V2Si2O7 (space group P-1, triclinic) by r2SCAN+U → lead of parallel spins over the best other order -1 meV per magnetic atom